First-principles data

r2SCAN+U run on MnSn2F6 (P42/m) finished: formation energy per atom = -2.53 eV/atom